r²SCAN run on amorphous InGaZnO4 generated with a cooling rate of 3 K/ps, O atom (bonded to 1 In, 1 Ga and 2 Zn; 3.04 Å from the defect) at an O vacancy holding two H (charge 0; as two H on metals; the missing O was bonded to 2 In and 1 Zn; nearest metals In at 2.0 Å, In at 2.1 Å, Zn at 2.2 Å, Ga at 2.9 Å and Zn at 3.3 Å) (remark: such values missed their lab check; a learned potential made the glass) finished: quadrupole coupling C_Q of ¹⁷O = 2.94 MHz, field-gradient asymmetry η = 0.87